Simulation summary

formula; symmetry; case; theory; remark; result
lanthanum platinum germanide (La2PtGe2); C2/m; -; r²SCAN; -; "crystallographic density Dx 8.31 g/cc; signed distance to the hull of all other phases (positive above) 6 meV atom⁻¹; cohesive energy 5.36 eV/atom; total density of states (TDOS) at EF 0.38 per eV per atom"
Au3F4IrO; Cmmm; -; r²SCAN; -; ΔEf -0.78 eV/atom
cesium lithium telluride (CsLi5Te3); P42/mnm; non-spin-polarized; HSEsol; -; ΔEf -1.14 eV/atom
bismuth manganese indium telluride (BiMnInTe4); P3m1; -; r2SCAN+rVV10; -; "maximum on-site magnetic moment 4.24 μB; saturation magnetic polarisation Js 0.00 T; energy gain of the FM state over the most stable alternative spin configuration -273.7 meV per magnetic atom"
Li2Y2FeS5; P21/m; -; r²SCAN; -; atomic volume 20.4 Å³ per atom
Li2Pb2S3; C2/m; -; HSE; -; calculated energy band gap 1.45 eV
Ru3Pd intermetallic; P-6m2; -; r²SCAN; -; ΔEf 0.06 eV/atom
holmium iridium boride (Ho8Ir24B5); R-3m; -; r²SCAN; -; atomic volume 15.1 Å³ per atom
manganese silicide (Mn8Si); P1; -; r²SCAN; -; calculated energy band gap 0.00 eV
barium tantalum oxide (Ba2TaO5); P1; -; r²SCAN; -; "crystallographic density Dx 6.69 g/cc; signed distance to the hull of all other phases (positive above) 50 meV atom⁻¹; cohesive energy 6.29 eV/atom"
vanadium osmium iridium boride (V9Os3Ir2B22); P-6m2; (10-19) face; r²SCAN; -; surface formation energy 2.69 J m⁻²
Cu2Fe2Se3Te; C2; -; r²SCAN; -; "crystallographic density Dx 5.61 g/cc; signed distance to the hull of all other phases (positive above) 48 meV atom⁻¹; cohesive energy 3.65 eV/atom"
lanthanum indium telluride (LaInTe2); I41/amd; -; rev-vdW-DF2; -; atomic volume 35.7 Å³ per atom
HfTi3O5; C2; -; r2SCAN+U; -; atomic volume 11.7 Å³ per atom
CoSiTi2VZn; Cmcm; -; r²SCAN; the magnetic order is undecided; "maximum on-site magnetic moment 1.49 μB; saturation magnetic polarisation Js 0.02 T; magnitude of the spin polarisation P at the Fermi energy 1 %; energy gain of the FM state over the most stable alternative spin configuration -11 meV per magnetic atom"
Ag2Mg2SiO5; P21/m; -; r²SCAN; -; calculated smallest direct gap 1.64 eV
magnesium nickel oxide (Mg5Ni2O8); Immm; -; r2SCAN+U; -; calculated energy band gap 1.30 eV
Sb2Te2S; R-3m; -; HSE; -; calculated energy band gap 0.46 eV
inverse perovskite InLu3N; -; -; r²SCAN; -; net magnetic moment μ 0.00 μ_B/atom
zinc gallium tin antimonide (ZnGaSnSb3); R3m; -; r2SCAN+rVV10; -; net magnetic moment μ 0.00 μ_B/atom
Y2SnBi intermetallic; Cmcm; -; the RPA on formation and cohesion (on r2SCAN's orbitals); from white Sn; RPA formation energy -0.98 eV/atom
MnO; P42/mnm; -; r2SCAN+U; -; energy gain of the most stable altermagnetic configuration over the lowest non-altermagnetic one -3.5 meV per magnetic atom
platinum copper antimonide (Pt4CuSb3); P63/mmc; -; r2SCAN+rVV10; -; ΔEf -0.33 eV/atom
rubidium manganese iodide (Rb7Mn2I11); Cc; -; r2SCAN+U+rVV10; -; calculated smallest direct gap 3.53 eV